DFT-HSE06 run on tetragonal Nb₃Pd₂ [I4/mmm], (101) face, 8.3 Å thick film finished: work function Φ = 4.17 eV
TASK run on Ca2YGa6, (10-10) film, about 13 Å thick ({11-20} on the underlying hexagonal axes) finished: work function Φ = 3.91 eV
DFT-PBEsol run on tetragonal TaRh [P4/nmm], (001) face, 11.9 Å thick film finished: work function Φ = 3.79 eV
r2SCAN+rVV10 run on tetragonal RhNi₂Al₃ [P4/mmm], (110) face, 12.3 Å thick film finished: work function Φ = 4.94 eV
DFT-HSE06 run on CoCu₄, (0001) film, ~10 Å slab cut parallel to the {111} planes of the cubic parent structure finished: work function Φ = 4.68 eV
r2SCAN+SOC run on cubic MgYPdAu [F-43m], (110) face, 9.6 Å thick film finished: work function Φ = 3.35 eV
DFT-PBEsol run on FeCr2S4 [C2/m], (001) surface, 15.3 Å film (remark: doubtful: the result may have an error that comes from the set-up or the analysis) finished: work function Φ = 5.00 eV
DFT-r2SCAN run on tetragonal Ni₄CuAl₅ [P4/mmm], (101) face, 8.5 Å thick film finished: work function Φ = 4.42 eV
DFT-PBEsol run on CaZnSn, (001) film, approximately 8 Å thick, indexed in the unit cell of the ordered structure finished: work function Φ = 2.80 eV
DFT-HSE06 run on tetragonal MgSc₃Ru₂ [P4/mmm], (110) face, 4.5 Å thick film finished: work function Φ = 3.75 eV
DFT-HSE06 run on monoclinic Pd₄Au₃Sn₂ [C2/m], (010) face, 8.3 Å thick film finished: work function Φ = 4.65 eV
DFT-PBEsol run on Zr3C2N [P-3m1], (10-10) surface, 5.7 Å film finished: work function Φ = 4.00 eV
GAM run on tetragonal U₂Co₂Al [P4/mbm], (100) face, 7.0 Å thick film (remark: doubtful) finished: work function Φ = 2.97 eV
DFT-PBEsol run on orthorhombic Cu₂SnTe₃ [Imm2], (010) face, 6.4 Å thick film finished: work function Φ = 4.68 eV
N12 run on NiGe4 [P4/nbm], (101) surface, 3.8 Å film finished: work function Φ = 4.38 eV
TM run on orthorhombic Ag₃In [Pmmn], (001) face, 5.1 Å thick film finished: work function Φ = 4.37 eV